* trigonal GaAl$_2$BP$_4$(11$\bar{2}$0) (space group P3m1, trigonal), 5.5 Å thin film: HSE06 ionization energy 5.6 eV
* monoclinic CdZn$_3$S$_4$(010) (space group Cm, monoclinic), 9.6 Å thin film: r²SCAN ionization energy 6.3 eV
* rhombohedral H$_3$OBr (space group R3m, rhombohedral), two-dimensional (2D) nanosheet, 3-layer stack: LDA (remark: doubtful) ionization energy 7.7 eV
* MoReS$_4$, two-dimensional (2D) nanosheet: r²SCAN ionization energy 4.9 eV
* ZrBrCl, neutral Cl vacancy in a sheet, 36 atoms per supercell: HSE06 ionization energy 4.4 eV
* TlOCl, two-dimensional (2D) nanosheet: HSEsol ionization energy 8.4 eV
* monoclinic FeBi$_2$F$_8$(001) (space group C2/m, monoclinic), 8.8 Å thin film: HISS ionization energy 5.7 eV
* LuSbI6 (space group C2), sheet, 3 layers: r²SCAN+D3(BJ) ionization energy 6.3 eV
* tetragonal CsO$_4$Br(001) (space group I4$_1$/amd, tetragonal), 7.4 Å thin film: BLYP ionization energy 7.1 eV
* monoclinic In$_4$NP$_2$As(010) (space group Cm, monoclinic), 4.0 Å thin film: r²SCAN ionization energy 5.6 eV
* NiAs-type BaO(10$\bar{1}$0), 13.0 Å thin film: r²SCAN ionization energy 1.8 eV; vs experiment: BaO (Fm-3m): ionisation energy = 5 eV (photoemission threshold)
* orthorhombic perovskite BiInO$_3$(010) (space group Pna2$_1$, orthorhombic), 8.4 Å thin film: PBEsol ionization energy 5.8 eV
* tetragonal PaCl$_4$(110) (space group I4$_1$/amd, tetragonal), 8.8 Å thin film: r²SCAN ionization energy 5.8 eV
* Ag2HgSiSe3Te (space group Cm), (010) surface, 8.3 Å film: PBEsol ionization energy 5.7 eV
* monoclinic Pb$_4$Cd$_2$S$_3$Se$_3$(010) (space group C2/m, monoclinic), 12.4 Å thin film: HSE06 ionization energy 4.9 eV
* CaO2 (space group Immm), (001) surface, 13.7 Å film: optB88-vdW ionization energy 4.2 eV